Computed values

| Crystal | System | Theory | Remark | Quadrupole coupling eQVzz/h of ⁶⁷Zn [MHz] |
|---|---|---|---|---|
| zincite (ZnO) | As replacing Zn, charge +2, spin 1/2, about C3v symmetry, nucleus: Zn with 4 O at 1.96 to 1.99 Å, 5.63 Å from the atom with the most spin, mean of 3 alike | r2SCAN on HSE06 geometries | this charge is never the stable one; the sign means little, as η is near 1 | -4.14 |